CsScPb [#129], temperature: 300, carriers: electrons, doping: 19 by DFT-r2SCAN => longitudinal modulus used as AMSET input 33 GPa
Lu2(CN2)Cl4 [C2/m] by r2SCAN, of the electrons alone => birefringence Δn 0.251, refractive index 1.691
SrY2Te4 [#10] by r2SCAN+rVV10 => heat of formation -1.8 eV atom⁻¹
Mg6Al6As8S15 [#10] by DFT-HSE06 => computed smallest direct band-gap energy Eg,dir 1.49 eV
ruthenium monoboride [#187] by DFT-r2SCAN => heat of formation -0.4 eV atom⁻¹
SrRh2Pb [#225] by DFT-r2SCAN => ρ 10.47 g/cm^3, decomposition energy (negative if stable) 226 meV per atom, cohesive energy 4.04 eV atom⁻¹, density of states at the Fermi level 0.49 per eV per atom
Ru3OsB8 [Pmm2] by time-dependent LDA => energy loss at the strongest EEL peak by time-dependent density functional theory 27.8 eV
CaZnIn [#194] by DFT-r2SCAN => net magnetic moment μ 0.0 μB/atom
GaGeP [#31] by an optimally tuned hybrid (PBE-based, with a spin-orbit correction) => computed lowest direct band gap minus fundamental band gap from the optimally tuned hybrid 0.10 eV
Ca2La4Ge2I7 [#12] by r2SCAN+rVV10 => net magnetic moment μ 0.0 μB/atom
Ti2AlB2 [P-6m2] by DFT-r2SCAN => net magnetic moment μ 0.0 μB/atom
Pb2SnBrF5 [#99] by r2SCAN+rVV10 (remark: without LO-TO splitting) => maximum zone-center phonon frequency (no LO-TO splitting) 387 cm^-1
La3YSb2 [#115] by DFT-r2SCAN => heat of formation -1.0 eV atom⁻¹
CaZnNF [#129] by DFT-r2SCAN => net magnetic moment μ 0.0 μB/atom
AuAlGeSe4 [#82] by DFT-r2SCAN => cell volume per atom 25 A^3/atom
CuZrS2 [#156] by DFT-r2SCAN => heat of formation -1.2 eV atom⁻¹